We ran r2SCAN on Au₂BiSn₂ (space group P4/mbm) and found that its formation energy is 0.05 eV per atom.

We ran r2SCAN on Cl₈HgNa₆ (space group Fm3̄m) and found that its energy above hull is 3 meV/atom, its cohesive energy is 2.99 eV/atom, its density is 2.92 g/cm³ and its formation energy with spin-orbit coupling is -1.832 eV/atom.

When Al₂Au₂Ba₃ (space group Immm) is calculated with r2SCAN, the field gradient Vzz (Al) is 0.71 ×10²¹ V/m², the field gradient's asymmetry (Al) is 0.36, the quadrupole coupling size (Al) is 2.51 MHz and the highest NQR line (Al) is 0.736 MHz.

We ran r2SCAN on B₂Mn₃ (space group P4/mbm) and found that its log moment slope with log volume is 1.29 and its hydrostatic bulk modulus is 250 GPa.

We ran r2SCAN on Sc4RuGa (space group P4/mmm) and found that its formation energy is -0.45 eV per atom.

When K3CmSb2O6 (space group P-3m1) is calculated with r2SCAN, the electron mass (in the ab plane) is 0.70 m_e and the electron mass (along c) is 1.1 m_e.

When Au₄Ba₂CaGa₃ (space group P4̄m2) is calculated with r2SCAN, the formation energy is -0.65 eV per atom.

We ran r2SCAN+rVV10 on C15H7F3N2OS (space group P-1) and found that its mean electron effective mass is 8.00 electron masses.

When Cl₆CrKTl₂ (space group P2₁/c) is calculated with r2SCAN+U+rVV10, the energy above hull is 23 meV/atom, the density is 4.32 g/cm³ and the formation energy with spin-orbit coupling is -1.455 eV/atom.

When Ir2Zn3 (space group C2/m) is calculated with r2SCAN, the permittivity at 633 nm (ε1) is -1.6 and the permittivity at 633 nm (ε2) is 24.

We ran r2SCAN+rVV10 on Ba₃S₆Sc₂ (space group I4/mmm) and found that its shear modulus is 26.0 GPa, its Young's modulus is 67.3 GPa, its Poisson ratio is 0.29, its density is 3.83 g/cm³, its hydrostatic bulk modulus is 54.4 GPa and its universal anisotropy index is 0.53.

When GaTeF (space group Pm) is calculated with HSE06, the calculated band gap is 2.88 eV.